At the r²SCAN+U level, the (001) surface plane of NFO (NiFe2O4) [#51] shows an ionization potential of 7.41 eV.

At the r2SCAN level, a (010)-oriented beta-calcium tetraborate surface shows an ionization potential of 6.54 eV.

According to r²SCAN+D4, the (01-1) surface of La4SbO4I [P-1] has an ionization potential of 3.36 eV.

According to r²SCAN+D4, the (001) surface plane of tellurium dioxide (TeO2) [#11] has an ionization potential of 6.83 eV.

According to r2SCAN, a (11-20)-oriented KClF6 surface [#148] has an ionization potential of 8.34 eV.

At the r²SCAN+rVV10 level, the (0001) surface plane of chromium selenide bromide (CrSeBr) [#164] shows an ionization potential of 5.28 eV.

According to r²SCAN+U, the (100) surface of CrTc2O2F7 [C2/c] has an ionization potential of 6.38 eV.

At the r2SCAN level, the (100) surface plane of potassium auride (KAu) [#225] shows an ionization potential of 5.21 eV.

At the r2SCAN level, a (01-12)-oriented delafossite silver aluminum oxide surface [#166] shows an ionization potential of 5.31 eV.

According to r2SCAN, the (010) surface plane of lithium gallium sulfide (LiGaS2) [#33] has an ionization potential of 6.61 eV.

At the r2SCAN level, the (10-14) surface of BaCO3 [R-3c] shows an ionization potential of 4.86 eV.

According to r²SCAN+U, a (011)-oriented NiCuLa2O5 surface [#15] has an ionization potential of 4.48 eV.

At the r2SCAN level, the (201) surface of CaBe5P4 [P2/m] shows an ionization potential of 4.24 eV.

At the r²SCAN+rVV10 level, a (010)-oriented Cd4Hg3Te6I2 surface [#8] shows an ionization potential of 5.46 eV.

According to r2SCAN, the (001) surface of Fe2Se3 [Pmmn] has an ionization potential of 5.70 eV.

According to r2SCAN, a (10-14)-oriented MgCaTe2 surface [#166] has an ionization potential of 4.97 eV.